Computed values

crystal; symmetry; case; functional; remark; result
(11-20)-oriented BiIn surface; P-6m2, no. 187; 8.6 Å film; r2SCAN meta-GGA; -; work function Φ 4.19 eV
(010)-oriented Ni3Pt2Co surface; Cm, no. 8; 7.9 Å film; DFT-LDA; -; "density of states within about 0.2 eV of the Fermi energy 1.585 states/eV per atom; degree of spin polarisation around EF -72.07 %; maximum local spin moment 2.010 μ_B"
(100)-oriented Ni4Ta3 surface; I4/mmm, no. 139; 6.3 Å film; r²SCAN+rVV10; -; work function Φ 4.23 eV
LaBa2O3; -; (001) film, about 12 Å thick (on the ordered crystal's own axes), with Sr for the outermost Ba; HSE06 hybrid DFT; -; theoretical band gap 0.00 eV
CdPb4S5; Immm, no. 71; neutral lead-on-sulfur antisite defect (Pb_{S}) (site 1 of 3), 30-atom cell; SCAN; -; "theoretical largest spacing between adjacent energy levels near the Fermi level 0.379 eV; theoretical gap between the highest occupied and lowest unoccupied levels 0.000 eV"
GaCuSiO4; I212121, no. 24; antimony replacing silicon (Sb_{Si}), 1 in 4; GGA-PBEsol; -; "total spin moment ms of the cell 1 μ_B; maximum local spin moment 0.328 μ_B"
La5P4S; C2/m, no. 12; selenium replacing phosphorus (Se_{P}) (site 1 of 2), 1 in 12; rSCAN; -; density of states within about 0.4 eV of the Fermi energy 0.274 states/eV per atom
In2ZnNiRh4; P4/mmm, no. 123; neutral rhodium vacancy (V_{Rh}), 32-atom cell; r²SCAN+rVV10; -; "density of states within about 0.4 eV of the Fermi energy 0.494 states/eV per atom; degree of spin polarisation around EF -34.81 %; total spin moment ms of the cell 7.322 μ_B; maximum local spin moment 1.130 μ_B"
In3Al3P2As3Sb; Pmm2, no. 25; -; LAK; doubtful: it includes the strain energy of another functional's geometry; mixing energy relative to In6P2As3Sb and Al6P2As3Sb in the Pmm2 structure 25.10 meV atom⁻¹
AuCs4Br3; Cmmm, no. 65; -; vdW-DF2; -; V/N 49.5 Å^3/atom
Al2AuAgO4; P-6m2, no. 187; neutral gold vacancy (V_{Au}), 32-atom cell; HSE06 hybrid DFT; -; "theoretical largest spacing between adjacent energy levels near the Fermi level 1.847 eV; theoretical gap between the highest occupied and lowest unoccupied levels 0.000 eV"
(010)-oriented InTi5 surface; Cmmm, no. 65; 12.5 Å film; HSE12s; doubtful: it includes the strain energy of another functional's geometry; E_surf 2.32 J m-2
CuPd3Ba3; -; (001) film, about 15 Å thick (on the ordered crystal's own axes); HSE06 hybrid DFT; -; work function Φ 2.42 eV
(110)-oriented MgCa2Ba surface; P4/mmm, no. 123; 11.1 Å film; WC; -; work function Φ 2.61 eV
Ti5Ge3; P63/mcm, no. 193; tungsten replacing titanium (W_{Ti}) (8-fold site), 1 in 20; r²SCAN+SOC; -; density of states within about 0.4 eV of the Fermi energy 0.679 states/eV per atom
Hf5Te4; I4/m; Y substituting for Hf (12-fold site), 20% Y; AM05; -; density of states within about 0.4 eV of the Fermi energy 0.732 states/eV per atom